Computed values

Crystal & Space group & Case & Functional & Remark & Effective defect formation energy in the stoichiometric compound at 300 °C [eV] \\
\hline
CaSi & Cmcm, no. 63 & Ca vacancy & RPBE & the same calculation in r2SCAN missed its lab check on diffusion in compounds & 1.23 \\